DFT results

Task: estimate the r2SCAN on r2SCAN+rVV10 geometries result for a surface Hf atom (bonded to 5 O, and to Cl of the adsorbate; 0.8 Å below the adsorbate-free surface's top heavy atom; one of 2 alike) beside intact adsorbed TiCl4 on bare monoclinic HfO2(001) (coverage 0.95 per nm²) (remark: the surface is metastable, as it has a lower form; at best metastable, as a reacted form is lower).
Answer: Bader charge of Hf (ground state) 2.60 e, Bader charge of Hf (with the core hole, counting its charge) 2.72 e and range of the initial-state Hf 4f7/2 shifts over the like atoms (highest less lowest) 0.16 eV